DFT results

ScBeSi (scandium beryllium silicide) in P63/mmc, hexagonal was studied in r²SCAN, where its shear elastic modulus equals 90 GPa and its E equals 209 GPa.
intermetallic Nb4ZnGa9 in Cmmm, orthorhombic was studied in PBEsol, where its shear elastic modulus equals 81 GPa and its E equals 199 GPa.
Within LDA, intermetallic YNiGa2 in Cmcm, orthorhombic is found to have a shear elastic modulus of 57 GPa and an E of 145 GPa.
Cu2SiTe3 in Cc, monoclinic was studied in r²SCAN+rVV10, where its shear elastic modulus equals 29 GPa and its E equals 75 GPa.
Within r²SCAN, ThOs2P2 (thorium osmium phosphide) in Pnma, orthorhombic is found to have a shear elastic modulus of 128 GPa and an E of 322 GPa.
Within r²SCAN+U, MoO2 in I4/m is found to have a shear elastic modulus of 32 GPa and an E of 84 GPa.
Within PBEsol, YZrTiN3 in P3m1 is found to have a shear elastic modulus of 154 GPa and an E of 379 GPa.
PoO2 in Pbca was studied in r²SCAN, where its shear elastic modulus equals 43 GPa and its E equals 108 GPa.
Sc3ZnO (scandium zinc oxide) in Pm-3m, cubic was studied in PBEsol, where its shear elastic modulus equals 82 GPa and its E equals 197 GPa.
Within r²SCAN, La3Ru2P2O4 in I4/mmm, tetragonal is found to have a shear elastic modulus of 41 GPa and an E of 104 GPa.
Within r²SCAN+rVV10, Hg4ZnAs2Br4 in I-4, tetragonal is found to have a shear elastic modulus of 2 GPa and an E of 7 GPa.
LuYN2 (lutetium yttrium nitride) in R-3m, rhombohedral was studied in r²SCAN, where its shear elastic modulus equals 141 GPa and its E equals 333 GPa.
Within r²SCAN, BaSiC in F-43m, cubic is found to have a shear elastic modulus of 5 GPa and an E of 14 GPa.
Within r²SCAN, Y3GaN (yttrium gallium nitride) in Pm-3m, cubic is found to have a shear elastic modulus of 71 GPa and an E of 171 GPa.
Within r²SCAN, GdLuO3 (gadolinium lutetium oxide) in C2, monoclinic is found to have a shear elastic modulus of 66 GPa and an E of 172 GPa.
Within r²SCAN+rVV10, Sc2S3 (scandium sulfide) in R-3c, rhombohedral is found to have a shear elastic modulus of 39 GPa and an E of 102 GPa.
Within r²SCAN, BeB2S4 in I-4, tetragonal is found to have a shear elastic modulus of 78 GPa and an E of 184 GPa.
Within r²SCAN, BaAl2Ge2 (barium aluminum germanide) in I4/mmm, tetragonal is found to have a shear elastic modulus of 24 GPa and an E of 62 GPa.
intermetallic Ra6IrPt2 in C2/m, monoclinic was studied in r²SCAN, where its shear elastic modulus equals 6 GPa and its E equals 16 GPa.
intermetallic TiTaRe2 in Fm-3m, cubic was studied in r²SCAN, where its shear elastic modulus equals 125 GPa and its E equals 325 GPa.
Within r²SCAN+rVV10, CaYZnGaAs2O2 in R3m, rhombohedral is found to have a shear elastic modulus of 37 GPa and an E of 94 GPa.
Within r²SCAN+U, Ba3SrNiO5 (barium strontium nickel oxide) in P4/nmm, tetragonal is found to have a shear elastic modulus of 25 GPa and an E of 68 GPa.
Within r²SCAN+rVV10, CdTe2 (cadmium telluride) in Pbca, orthorhombic is found to have a shear elastic modulus of 14 GPa and an E of 37 GPa.
Within r²SCAN, Na3PO4 in Pmn21 is found to have a shear elastic modulus of 21 GPa and an E of 55 GPa.
V3WS6 (vanadium tungsten sulfide) in P6322, hexagonal was studied in r²SCAN+rVV10, where its shear elastic modulus equals 70 GPa and its E equals 166 GPa.
Within r²SCAN, Tl2AlTa2VO10 in Pna21, orthorhombic is found to have a shear elastic modulus of 37 GPa and an E of 92 GPa.
Within r²SCAN, Li4CuZnSi2 (lithium copper zinc silicide) in I-42d, tetragonal is found to have a shear elastic modulus of 56 GPa and an E of 131 GPa.
Within r²SCAN, BaCd2Sb2 (barium cadmium antimonide) in Pnma, orthorhombic is found to have a shear elastic modulus of 18 GPa and an E of 46 GPa.
Rb3Cu5Se5 in P4/nmm was studied in r²SCAN+rVV10, where its shear elastic modulus equals 17 GPa and its E equals 44 GPa.
SiO2 in C2/c, monoclinic was studied in PBEsol, where its shear elastic modulus equals 42 GPa and its E equals 100 GPa. Experiment gives SiO2 (amorphous, fused silica) a shear modulus of 31.2 GPa (listed as c44 of the isotropic solid). Experiment gives SiO2 (amorphous, vitreous) a Young's modulus of 73 GPa (298 K).
Na2Ta4O11 (sodium tantalum oxide) in R-3c, rhombohedral (spin polarisation off) was studied in r²SCAN+U, where its shear elastic modulus equals 57.8 GPa and its E equals 155 GPa.
Within r²SCAN+U, MnTiSiO5 in P-1 is found to have a shear elastic modulus of 67 GPa and an E of 172 GPa.